First-principles data

compound  symmetry  case  functional  remark  result
LiAlTe2  I-42d  -  DFT-PBEsol  -  formation energy from the elements -0.7 eV per atom
Ta2W2Mo  Cm  (010) surface, 4.5 Å film  EAM (force field)  -  γ_surf 2.3 J m⁻²
Ag2IBr  P4/mmm  -  vdW-DF2  -  highest zone-center phonon frequency of the computed cell 105.4 1/cm; formation energy referenced to the Fm-3m phases of AgBr and AgI 8.051 meV per atom
Cd4SeS3  P-43m  -  MACE-MPA-0 (machine-learned potential)  -  average volume per atom 27 Å3/atom
MgCd2O3  Cm  -  DFT-PBEsol  -  average volume per atom 15 Å3/atom
lithium chromium oxide  C2/m  F_{O} center, 1 in 16  DFT (r2SCAN)  doubtful: it includes the strain energy of another functional's geometry  energy of substitution 1.3 eV
GaAlP2  Pm  neutral v_{Ga} center (site 3 of 3), 24-atom cell  DFT-PBEsol  -  average nearest-neighbor outward relaxation at the defect site -0.084 Å; largest host-atom relaxation distance 0.156 Å
WMoN2  P3m1  -  DFT (LDA)  -  average DOS within approximately ±0.4 eV of the Fermi level 0.397 states/eV per atom
AuCuSn2  -  (010) surface slab, about 11 Å thick ({0001} on the underlying hexagonal axes), with Si for the outermost Sn  DFT-PBE  -  workfunction 4.7 eV
tetragonal silver indium selenide  -  neutral In_{Ag} center, 32-atom cell, from the pure elements  DFT-PBE  doubtful: it includes the strain energy of another functional's geometry  ΔE_f 0.8 eV
Sn2PbSi  P21/m  -  DFT (r2SCAN)  -  average volume per atom 33 Å3/atom
MnFePdSi  F-43m  (110) facet, 8.2 Å film  DFT-PBEsol  -  average nearest-neighbor distance ⟨d_NN⟩ 2.427 Å; extent of the slab's atomic coordinates along the surface normal 6.450 Å; shortest interatomic contact 2.307 Å
AuInSn2  -  (110) surface slab, about 7 Å thick (on the ordered crystal's own axes), with Pd for the outermost In  WC  -  workfunction 4.3 eV
NbW2Mo2  Fmmm  (010) facet, 4.5 Å film  DFT-PBEsol  -  γ_surf 3.1 J m⁻²
GeSiO4  I41md  (110) facet, 6.5 Å film  DFT-PBEsol  -  EA 5.6 eV
Bi2Sb2Se3S3  Pm  -  PET-MAD-S 1.6+D3(BJ) (machine-learned potential)  -  average volume per atom 26 Å3/atom
AgCuAl2  P4mm  -  DFT-PBEsol  -  average DOS within approximately ±0.2 eV of the Fermi level 0.365 states/eV per atom; mean magnitude of the group velocity on the Fermi surface 8.565 10⁵ m/s
AlBN2  -  (11-20) surface slab, about 7 Å thick ({110} on the underlying cubic axes), with Sc for the outermost Al  DFT (LDA)  -  ionization energy 3.4 eV
HfZr2Si3N8  P1  -  DFT-PBE  doubtful: it includes the strain energy of another functional's geometry  formation energy from the elements -1.0 eV per atom
Sn3Ge3N8  Pm  neutral v_{Sn} center (site 1 of 3), 28-atom cell  HSEsol  -  calculated max. energy gap near E_F 1.268 eV; calculated energy gap between occupied and unoccupied states 1.268 eV; net spin magnetic moment per cell 4 Bohr magnetons; maximum spin magnetic moment on a single atom 0.632 Bohr magnetons
Zn3SO2  Cmc21  (110) facet, 15.5 Å film  PBE0@PBE  -  calculated E_g (direct) 3.672 eV
BiSbSe3  R3m  sheet, 1 layer  PBE+D3  doubtful  ionization energy 5.6 eV
MoHf2C3  P63mc  N_{C} center (next to 1 Hf and 3 Mo), 5.56% N  DFT-PBEsol  doubtful: the average over energy may be far from the value at the Fermi level itself, and can even change the other way  average DOS within approximately ±0.4 eV of the Fermi level 0.652 states/eV per atom
Al5P3As2  Cm  neutral v_{P} center (site 3 of 3), 30-atom cell, from the pure elements  SevenNet-0 (machine-learned potential)  -  ΔE_f 3.8 eV
Al3PAs2  I-4m2  -  r2SCAN+D3(BJ)  -  calculated band gap 1.8 eV
NaAgClBr  R3m  (11-20) surface, 8.3 Å film  DFT-PBE  -  EA 3.3 eV
Pb2TeS  R-3m  C_{S} center, under -1.5% of biaxial strain in the (0001) plane ({111} on the underlying cubic axes), 1 in 7  MACE-MPA-0 (machine-learned potential)  -  energy of substitution 5.4 eV
tetragonal scheelite bismuth vanadate  I41/a  (001) facet, 11.6 Å film  DFT (r2SCAN)  -  ionization energy 7.5 eV
LiGeSi  R3m  (11-20) facet, 7.7 Å film  PBEsol+D3(BJ)+SOC  doubtful  workfunction 3.5 eV
ZnTlGaO4  R3m  neutral v_{O} center (next to 1 Zn), 28-atom cell, from the pure elements  RPBE  -  ΔE_f 2.1 eV
Sn2Si4C5Ge  P3m1  neutral H_{i} center, 36-atom cell  DFT (r2SCAN)  -  average DOS within approximately ±0.4 eV of the Fermi level 0.070 states/eV per atom
tetragonal rutile tin dioxide  -  Cl_{O} center, 1 in 16  DFT-PBE  -  a-axis lattice constant 4.945 Å; unit-cell edge length c 3.304 Å; average of the 3 shortest interatomic distances from the doping site 2.498 Å; relative change in mean atomic volume 6.642 %